ωB97M-V/SMD//B3LYP-D4 gives the first transition state in the aqueous cleavage of the Ge-O bond of GeF3-OSi(OH)3 (a cluster model of a silicate of Ge) by water (3 further explicit waters, in pure water, associative path; at this point: Ge-O forms) a Ge-O Wiberg bond order (bond to the leaving group) of 0.85, an intrinsic atomic orbital charge on the central Ge of 2.00 e and an intrinsic atomic orbital charge on the leaving O of -0.96 e.
r2SCAN with semicore states gives a Ga atom (bonded to 4 O at 1.83 to 1.89 Å) in a-InGaZnO<sub>4</sub> (cooling rate 3 K/ps) (defect-free, quenched sample 6) (remark: such values missed their lab check; a learned potential made the glass) a quadrupole coupling C_Q of ⁷¹Ga of 14.3 MHz.
DD-PBE0 on HSE06 geometries predicts that the W<sub>Hf</sub>–S<sub>O</sub> complex in monoclinic hafnium(IV) oxide (charge -1, spin 3/2, on the O site with 3 Hf at a mean 2.08 Å, about C1 symmetry, nucleus: O with 1 W at 2.08 Å and 3 Hf at 2.08 to 2.19 Å, 2.08 Å from the atom with the most spin) has an isotropic ¹⁷O hyperfine coupling a of -0.84 MHz, an axial ¹⁷O hyperfine coupling b (A∥ = a + 2b) of 1.86 MHz, a quadrupole coupling eQVzz/h of ¹⁷O of -1.37 MHz and a net spin on the atom (in its Voronoi cell) of 0.112 electrons.
HSE06 hybrid DFT gives interstitial O near the interface of Al2O3 on cation-terminated In0.5Ga0.5As(001) (0.8 Å into the In0.5Ga0.5As from interface 2, the lower cation-terminated (001) face of In0.5Ga0.5As against Al2O3, bonded to 1 As + 1 In at charge 0, bonded to 1 Ga + 2 In at charge -2) (remark: one site in one model; one charge is only metastable; this method missed its lab check) a transition level above valence band of amorphous Al2O3 (0/-2) of 2.75 eV, a transition level below conduction band of amorphous Al2O3 (0/-2) of 2.69 eV, a transition level above valence band of In0.5Ga0.5As (-1/-2) of -0.14 eV, a transition level below conduction band of In0.5Ga0.5As (-1/-2) of 0.66 eV, a transition level above valence band of amorphous Al2O3 (-1/-2) of 1.79 eV and a transition level below conduction band of amorphous Al2O3 (-1/-2) of 3.65 eV.
r2SCAN with semicore states predicts that an O atom (bonded to 3 In at 2.07 to 2.18 Å) in amorphous In-Ga-Zn-O (In:Ga:Zn = 3:2:1) (defect-free, quenched sample 6) (remark: such values missed their lab check; a learned potential made the glass) has a quadrupole coupling C_Q of ¹⁷O of 5.19 MHz.
RPBE//r2SCAN+rVV10 gives the reaction Al(NMe2)2* + F* + Ga(NMe2)3(g) → Al(NMe2)3* + GaF(NMe2)2(g) at a top Al atom (originally bonded to 6 F) on alpha-AlF<sub>3</sub> (01-12), 6-fold coordinated site (1.92 nm² cell) (remark: not checked against measurements; a state may be metastable) a reaction energy of the ligand's uptake of -0.21 eV.
r2SCAN+rVV10 predicts that the band of the free O-H stretch of weakly hydrogen-bonded OH2 bonded to Y (one mode per cell) at the reacting site after the step Y-O-H* + HfCl4 → Y-O-HfCl3* + HCl (earlier: YCp3 binds at O-H and loses Cp as CpH, then H2O replaces the grafted group's Cp with OH, releasing CpH (twice)) on α-cristobalite SiO<sub>2</sub>(101) surface with 4.9 single silanol groups per nm² (1.6 nm² cell) (remark: such values missed their lab check in r2SCAN+rVV10; one OH had gained or lost an atom beforehand, which the equation doesn't show; the product may have lower forms) has a harmonic wavenumber of 3775 cm-1 and a harmonic wavenumber with D in place of H of 2758 cm-1.
LAK on r2SCAN geometries predicts that an O atom (bonded to 1 In and 2 Ga; 3.88 Å from the defect) at interstitial H (charge +1; as a hydroxyl; nearest metals Ga at 2.4 Å, In at 2.8 Å, Ga at 2.8 Å, In at 3.0 Å and Ga at 3.1 Å) in amorphous In-Ga oxide (In:Ga = 1:2) (remark: such values missed their lab check; a learned potential made the glass) has a quadrupole coupling C_Q of ¹⁷O of 5.67 MHz.
HSE06 hybrid DFT predicts that Sc on Zr's site in monoclinic ZrO2 [P21/c] (charge +1, spin 1, about C1 symmetry, nucleus: Zr with 7 O at 2.06 to 2.25 Å, 2.19 Å from the atom with the most spin) (remark: a lower, rearranged state exists; the isotropic part is numerically unsure by about 3 MHz; the isotropic part lacks core polarization) has an isotropic ⁹¹Zr hyperfine coupling a of 5.34 MHz.
RPBE//r2SCAN+rVV10 predicts that the reaction H2S(g) → S(surface) + H2(g) on Nb(110) slab, initially bare, with S surface coverage of 6.5 atoms per square nanometre (0.92 nm² cell) (remark: r2SCAN+rVV10 missed its lab check) has a mean reaction energy (from zero up to this coverage) of -2.61 eV.
RPBE//rev-vdW-DF2 predicts that OH/θ-CuAl<sub>2</sub>(101) (Al/Cu-terminated) (1.41 nm² cell) (remark: not checked against measurements) has a mean formation energy per adsorbate (0.7 per nm², against H2O(g) and H2(g)) of -0.86 eV.
HSE06 hybrid DFT predicts that the P<sub>N</sub>–As<sub>N</sub> complex in GaN (gallium mononitride) (in its lowest form at each charge) (remark: not checked against measurements) has a change in formation energy at a hydrostatic volume change of -1.5% (charge 0) of 599 meV, a change in formation energy at a hydrostatic volume change of +1.5% (charge 0) of -583 meV, a change in formation energy at -2% biaxial strain in the (001) plane (charge 0) of 1166 meV, a change in formation energy at +2% biaxial strain in the (001) plane (charge 0) of -1115 meV, a change in formation energy at -1% strain under uniaxial stress along [100] in the most favourable orientation (charge 0) of 186 meV and a change in formation energy at +1% strain under uniaxial stress along [100] in the most favourable orientation (charge 0) of -199 meV.